Computed values

HSE run on monoclinic lanthanum palladium platinum silicide (La₄PdPtSi₆) (C2, #5) finished: formation enthalpy = -1.04 eV atom⁻¹
vdW-DF-C09 run on trigonal lithium tin arsenide (LiSnAs) (P3m1, #156) finished: formation enthalpy = -0.33 eV atom⁻¹
r²SCAN run on Mo4Cu (I4/m) finished: mass density = 9.911 g/cm^3, average nearest-neighbour interatomic distance = 2.637 Å, unit cell dimension a = 6.869 Å, c-axis lattice parameter = 3.178 Å, mean Cu-site bond distance (CN = 14) = 2.870 Å
GGA-PBEsol run on hexagonal lanthanum indium copper silicide (La₂InCuSi₂) (P6̄m2, #187) finished: incompressibility = 79 GPa
r²SCAN run on rock-salt CaO (Fm-3m), +2% biaxial strain in the (110) plane, other dimensions held finished: average nearest-neighbour interatomic distance = 2.429 Å, shortest O–X distance (X in the first shell) = 2.429 Å, distance from O to its farthest first-shell neighbor = 2.453 Å
GGA-PBEsol run on tetragonal LiGaTe₂ (lithium gallium telluride) (P4̄m2, #115) (remark: doubtful) finished: average electron effective mass = 0.12 m₀
AM05+U run on monoclinic Cu₂CdSiS₂Te₂ (C2, #5) finished: average electron effective mass = 0.13 m₀
r²SCAN+rVV10 run on BaIr2Co (R3m) finished: calculated band gap = 0.00 eV
r²SCAN run on GaAl2B2N5 (Imm2), at 4 GPa finished: calculated band gap = 3.30 eV
GGA-PBEsol run on hexagonal silver indium antimonide (Ag₆InSb) (P6̄m2, #187) finished: lowest optical-branch frequency at the BZ center (negative for an imaginary mode) = 65.90 cm⁻¹, ab-plane electron-phonon resistivity at 300 K = 12.72 μΩ cm, c-axis resistivity due to electron-phonon scattering at 300 K = 10.22 μΩ cm, total EPC strength λ = 0.309, electron mean free path at 300 K = 12.71 nm
PET-OMAD-S (machine-learned potential) run on monoclinic In-Ag-Zn compound In₂AgZn (Pm, #6) (remark: without LO-TO splitting) finished: highest Γ-point phonon frequency = 171 cm⁻¹
rVV10 run on triclinic K₃Ga₃SeS₂Te₃ (P1, #1) finished: V/N = 29.0 Å³ per atom